{"compound": "gas-phase dissociative ionization e⁻ + CH2FCH=CH2 → allyl + F⁺ + 2 e⁻", "system": "parent molecule: 3-fluoropropene, allyl: allyl radical", "method": "ωB97M-V//ωB97X-D3(BJ)", "thermochemical threshold at 0 K [eV]": 21.60}
{"compound": "rutile SnO2", "space_group": "P42/mnm", "system": "interstitial Pd", "method": "DD-RSH-CAM", "remark": "a lower state may be missing; less sure for a partly filled d or f shell; the host's gap may be too wide; this method missed its lab check", "trap level E_t − E_v (4+/3+) [eV]": 1.36, "trap depth E_c − E_t (4+/3+) [eV]": 2.78, "trap level E_t − E_v (3+/2+) [eV]": 2.11, "trap depth E_c − E_t (3+/2+) [eV]": 2.03, "trap level E_t − E_v (2+/1+) [eV]": 3.16, "trap depth E_c − E_t (2+/1+) [eV]": 0.98}
{"compound": "the product complex of the gas-phase protolysis Rh(EtCp)(CO)2 + HI → RhI(CO)2 + EtCpH", "system": "singlet; EtCpH: 1-ethylcyclopentadiene", "method": "ωB97X-D3(BJ)", "ΔS(298 K, 1 bar) relative to separated reactants [J/(mol K)]": -142.9, "Hirshfeld fragment charge (first reactant) [e]": 0.24}
{"compound": "α-cristobalite SiO2(101) surface with 4.9 single silanol groups per nm²", "system": "Cl atom (bonded to Al; one of 5 alike) of intact adsorbed Al2Cl6, coverage 0.61 per nm²", "method": "r2SCAN+rVV10", "remark": "partly dissociated, with a bond stretched by over 18%; at best metastable, as a reacted form is lower", "bond distance R(Cl–Al) [Å]": 2.08, "height relative to the topmost heavy atom of the surface before adsorption [Å]": 2.0}
{"compound": "alpha-Al2O3", "space_group": "R-3c", "system": "Ge on Al's site next to a vacancy of Al, in the lowest form on its migration path", "method": "HSE06", "remark": "a rival form or path lies close; not checked against measurements", "relaxation volume of the defect with charge -2, electron chemical potential at the VBM [Å^3]": 6.1, "relaxation volume in charge state -2 with the Fermi level at the conduction band minimum [Å^3]": -10.3}
{"compound": "aqueous cleavage of the Sn-O bond of Sn(OH)3-OZn(OH)(H2O)2 (a cluster model of an oxide of In, Ga, Zn or Sn, such as IGZO or ITO) by acid hydrolysis with H3O⁺", "system": "3 further explicit waters, etchant at 1 mol/L, hydrolysis", "method": "ωB97M-V/SMD//B3LYP-D4", "remark": "this method missed its lab check; the change with temperature is unreliable; the metal has fewer neighbors than in many solids, so may react far more easily than its film; the metal may hold too few waters; ωB97M-V's barriers on metals are below measured ones; forms with a further bridge, which can be much lower, were left out", "maximum Gibbs energy rise from the reactants or any minimum to a later transition state at 80 °C [kJ mol⁻¹]": 76.8, "log10 of the Eyring rate constant per bond (s⁻¹) at 80 °C and 1 M etchant": 1.5, "maximum Gibbs energy rise from the reactants or any minimum to a later transition state at 160 °C [kJ mol⁻¹]": 78.1, "log10 of the Eyring rate constant per bond (s⁻¹) at 160 °C and 1 M etchant": 3.5}
{"compound": "amorphous Si36O75H6 cell representing SiO2 with one OH per six silicon atoms", "system": "reaction Si-O + HF → Si-F + H-O of one molecule with one Si-O bond, at one 1.61 Å bond picked as typical, with the attacked Si bonded to 4 O, and the leaving O to 2 Si at an angle of 156° to the bond", "method": "transition-state theory on r2SCAN+rVV10", "remark": "not checked against measurements; the glass is a bond-switching model; may be several orders of magnitude too high; rough, as the saddle's unstable mode wasn't resolved; the attacked bond doesn't fully break; no tunnelling or back reaction", "log₁₀ k (k in s⁻¹, from the reactant complex, 25 °C)": -8.3, "lg r at 25 °C (reaction frequency r per bond in s⁻¹, gas uptake equilibrated at 1 bar)": -12.1}
{"compound": "splitting of surface-bound AlH(N(CH3)3) into surface-bound AlH and N(CH3)3 fragments on the (0001) face of ruthenium", "method": "rev-vdW-DF2", "remark": "this method puts whole depositions too far uphill", "energy change of the surface reaction, each species adsorbed on its own [eV]": 0.45}
{"compound": "perovskite SrTiO3 with 2 Sr replaced by La and 2 Ti by Al in a supercell of 8 formula units", "system": "one quasi-random cell, stress-free, space group Amm2, pseudocubic axes a ≤ b ≤ c, single domain at 0 K and fixed strain", "method": "LDA", "remark": "the same calculation in r2SCAN+rVV10 missed its lab check; functionals disagree on whether it's polar; omits the quantum motion that keeps real SrTiO3 non-polar", "directionally averaged static relative permittivity ε_r": 121, "static relative permittivity along the a axis": 186, "static permittivity ε_b": 89.1, "static dielectric constant along c": 89.1}
{"compound": "calcium-doped HfO2 in the polar Pca2_1 phase, Ca on 3.12% of cation sites with compensating V_O on 1.56% of O sites", "system": "(001) film at -3% biaxial strain, one quasi-random Hf31CaO63 cell, single domain, axis 1 the long one and 3 along the polarization as counted from fluorite", "method": "r2SCAN+rVV10", "remark": "not checked against measurements; functionals disagree widely", "substrate-clamped piezoelectric constant d33,f in the out-of-plane direction [pm/V]": -1.08}
{"compound": "non-crystalline In–Ga–Zn oxide with [In]:[Ga]:[Zn] = 1:2:1", "system": "In atom (bonded to 5 O; 3.03 Å from the defect) at interstitial H (charge -1; as H on metal; nearest metals Zn at 1.7 Å, Ga at 1.9 Å, Zn at 2.6 Å, Ga at 2.9 Å and In at 3.0 Å)", "method": "r²SCAN", "remark": "not checked against measurements; a learned potential made the glass; usually not the lowest form at this charge; includes a lasting rearrangement of the glass; without the cell's charged background, about 0.2 eV higher per unit of positive charge; with the core hole its sign may differ", "initial-state In 1s core-level binding energy shift relative to the In average in the defect-free film [eV]": 0.03, "In 1s binding energy shift in the initial-state approximation, relative to the same atom without the defect [eV]": 0.09}
{"compound": "Gd/F co-substituted tetragonal ZrO2 of space group P42/nmc, with Gd on 3.12% of cation sites and F on 1.56% of anion sites", "system": "stress-free, one quasi-random Zr31GdO63F cell", "method": "r2SCAN+rVV10", "remark": "this method missed its lab check", "direction-averaged clamped-strain static permittivity": 49.5, "minimum principal value of the static relative permittivity tensor at fixed strain": 18.5, "intermediate principal low-frequency dielectric constant at constant strain, ionic plus electronic": 62.7, "largest principal static ε_r at constant strain": 67.2}
{"compound": "rutile TiO2", "space_group": "P42/mnm", "system": "W on Ti's site", "method": "r²SCAN", "d_NN(W–O) at q = 0 [Å]": 1.92, "W dopant offset from the lattice site at q = 0 [Å]": 0.00}
{"compound": "NiSi2 (nickel disilicide)", "system": "(113)-oriented surface, fluorite structure, unreconstructed, terrace ending in a whole Si-Ni-Si layer, vicinal to (111), lowest-energy edge termination in PBEsol at midway chemical potentials, whose least coordinated atom is Si with 5 neighbours, stoichiometric", "method": "LDA on rescaled PBEsol geometries", "remark": "not checked against measurements", "surface energy [J m-2]": 1.58}
{"compound": "gaseous [(InBr3)2]⁺", "system": "doublet, rearranged, cation of: indium tribromide dimer", "method": "ωB97X-D3(BJ)", "separation between the indium atoms [Å]": 3.120, "shortest d(In–Br) [Å]": 2.373}
{"compound": "amorphous InGaZnO4 cooled from the melt at 3 K/ps", "system": "O atom (bonded to 1 In and 3 Zn at 1.96 to 2.11 Å), defect-free, quenched sample 3", "method": "r²SCAN", "remark": "such values missed their lab check; a learned potential made the glass", "¹⁷O quadrupolar coupling constant C_Q [MHz]": -2.84, "EFG asymmetry parameter η": 0.22}